Zn₃₅.₅Mg₁₄.₅O₅₀ glass
functional: r2SCAN+rVV10
remark: a learned potential made the glass
density: 4.749 g/cm³
Young's modulus: 91.3 GPa
mean coordination of the cations: 4.12
mean bond length: 1.983 Å
formation energy: -1.88 eV/atom

Zn₂₃.₁Ge₁₂.₈Mg₃.₉Ga₃O₅₇.₂ glass
functional: r²SCAN
remark: a learned potential made the glass
static dielectric constant: 12.1

amorphous Ge40Ga5Te34.1Se20.9
functional: r2SCAN+D3
remark: a learned potential made the glass
formation energy: -0.0682 eV/atom

amorphous Ge35Te65
functional: r²SCAN
remark: a learned potential made the glass
static dielectric constant: 28.1

amorphous Ta70La30 oxide
functional: r2SCAN with HSE06's shift
remark: a learned potential made the glass
calculated Tauc gap: 4.89 eV
refractive index at 633 nm: 2.092

amorphous Hf42Zr36Ti22 oxide
functional: r2SCAN with HSE06's shift
remark: a learned potential made the glass
calculated Tauc gap: 4.36 eV
refractive index at 633 nm: 2.198

Hf₁₂.₇Ti₁₁.₆Al₁₀.₉O₆₄.₉ glass
functional: r2SCAN with HSE06's shift
remark: a learned potential made the glass
calculated Tauc gap: 4.22 eV
refractive index at 633 nm: 2.078

amorphous Ge43Sb25Te32
functional: r2SCAN with HSE06's shift
remark: a learned potential made the glass
refractive index at 1550 nm: 5.333

Sn₁₄.₃Ga₁₁In₉.₆Si₁.₈O₆₃.₂ glass
functional: r2SCAN with HSE06's shift
remark: a learned potential made the glass
calculated Tauc gap: 2.53 eV
refractive index at 633 nm: 2.012

Sn₂₃.₈Zn₆.₈Ge₅O₆₄.₄ glass
functional: r2SCAN with HSE06's shift
remark: a learned potential made the glass
refractive index at 633 nm: 2.032

Si₂₃.₂Mg₁₂.₉B₆.₉O₃₁.₉N₂₅.₁ glass
functional: r2SCAN with HSE06's shift
remark: a learned potential made the glass
calculated Tauc gap: 5.09 eV
refractive index at 633 nm: 1.741

Si₃₁.₆Al₂O₆₆.₃ glass
functional: r2SCAN+rVV10
remark: a learned potential made the glass
density: 2.229 g/cm³
Young's modulus: 72.4 GPa
mean coordination of the cations: 4.00
mean bond length: 1.627 Å
formation energy: -2.96 eV/atom

Ta₁₁.₆Ti₁₁.₆Al₉.₉O₆₆.₉ glass
functional: r2SCAN with HSE06's shift
remark: a learned potential made the glass
calculated Tauc gap: 4.33 eV
refractive index at 633 nm: 2.068

Si₁₈B₁₂Ge₅.₃O₆₄.₇ glass
functional: r²SCAN
remark: a learned potential made the glass
static dielectric constant: 3.81

germanium-arsenic-selenium glass (31 at.% Ge, 14 at.% As and 55 at.% Se)
functional: r2SCAN with HSE06's shift
remark: a learned potential made the glass; this method failed a lab check: Tauc gap, between like materials
calculated Tauc gap: 1.37 eV

amorphous Ta50Ti37Nb13 oxide
functional: r²SCAN
remark: a learned potential made the glass
static dielectric constant: 23.4

Nb₁₄.₅Ti₁₀Al₇.₇O₆₇.₈ glass
functional: r2SCAN with HSE06's shift
remark: a learned potential made the glass
calculated Tauc gap: 4.22 eV
refractive index at 633 nm: 2.130

germanium-tellurium-selenium glass (33 at.% Ge, 30 at.% Te and 37 at.% Se)
functional: r2SCAN with HSE06's shift
remark: a learned potential made the glass
refractive index at 1550 nm: 3.194

Hf₂₅.₃La₄.₈Ti₄.₁O₆₅.₉ glass
functional: r2SCAN with HSE06's shift
remark: a learned potential made the glass
calculated Tauc gap: 4.45 eV
refractive index at 633 nm: 2.105

arsenic-tellurium glass (12 at.% As and 88 at.% Te)
functional: r2SCAN+rVV10
remark: a learned potential made the glass
density: 5.657 g/cm³
Young's modulus: 18.8 GPa
mean coordination: 2.32
mean bond length: 2.791 Å
formation energy: 0.127 eV/atom

HZO glass (Zr:Hf = 80:20)
functional: r2SCAN with HSE06's shift
remark: a learned potential made the glass
calculated Tauc gap: 5.14 eV
refractive index at 633 nm: 2.178

antimony-tellurium-selenium glass (34 at.% Sb, 50 at.% Te and 16 at.% Se)
functional: r2SCAN+rVV10
remark: a learned potential made the glass
density: 5.728 g/cm³
Young's modulus: 20.3 GPa
mean coordination: 2.61
mean bond length: 2.834 Å
formation energy: -0.0329 eV/atom

silicon-arsenic-antimony-selenium glass (12 at.% Si, 17 at.% As, 27 at.% Sb and 44 at.% Se)
functional: r2SCAN with HSE06's shift
remark: a learned potential made the glass
refractive index at 1550 nm: 3.182

germanium-silicon-tellurium-sulfur glass (5 at.% Ge, 28 at.% Si, 45 at.% Te and 22 at.% S)
functional: r2SCAN with HSE06's shift
remark: a learned potential made the glass
refractive index at 1550 nm: 2.722

glassy titanium-zirconium-nickel (47 at.% Ti, 27 at.% Zr and 26 at.% Ni)
functional: r²SCAN
remark: a learned potential made the glass
density: 6.103 g/cm³
mean coordination: 12.3
mean bond length: 2.887 Å
formation energy: -0.107 eV/atom

amorphous Sb13In6Se81
functional: r2SCAN+rVV10
remark: a learned potential made the glass
density: 4.757 g/cm³
Young's modulus: 16.9 GPa
mean bond length: 2.541 Å
formation energy: -0.0788 eV/atom

germanium-tellurium-sulfur glass (10 at.% Ge, 64 at.% Te and 26 at.% S)
functional: r2SCAN+rVV10
remark: a learned potential made the glass
density: 4.862 g/cm³
Young's modulus: 17.9 GPa
mean coordination: 2.33
mean bond length: 2.592 Å
formation energy: 0.0114 eV/atom

germanium-tellurium-selenium glass (27 at.% Ge, 39 at.% Te and 34 at.% Se)
functional: r2SCAN+rVV10
remark: a learned potential made the glass
density: 4.869 g/cm³
Young's modulus: 18.0 GPa
mean coordination: 2.55
mean bond length: 2.526 Å
formation energy: -0.0629 eV/atom

Si₂₈.₄Sr₅.₈Na₂.₂O₆₃.₆ glass
functional: r2SCAN+rVV10
remark: a learned potential made the glass
density: 2.667 g/cm³
Young's modulus: 59.5 GPa
mean coordination of the cations: 4.44
mean bond length: 1.899 Å
formation energy: -3.02 eV/atom

Y₃₁.₉Si₈O₅₂.₉N₇.₂ glass
functional: r²SCAN
remark: a learned potential made the glass
static dielectric constant: 17.2

amorphous In76Si24 oxide
functional: r²SCAN
remark: a learned potential made the glass
static dielectric constant: 13.3

Si₁₇.₉P₈.₉Mg₇.₆O₆₅.₆ glass
functional: r2SCAN+rVV10
remark: a learned potential made the glass
density: 2.490 g/cm³
Young's modulus: 66.8 GPa
mean coordination of the cations: 4.19
mean bond length: 1.701 Å
formation energy: -2.80 eV/atom